PBEsol on HSE06 geometries predicts that a Ti–Sc defect pair (Ti_Mg–Sc_Mg) in rock-salt magnesium monoxide (charge +1, spin 1, about C2v symmetry) has an integrated spin density summed over all Mg sites of 0.07 electrons, an integrated spin density summed over all O sites of 0.31 electrons, an integrated spin density summed over all Sc sites of 0.21 electrons and an integrated spin density summed over all Ti sites of 1.41 electrons.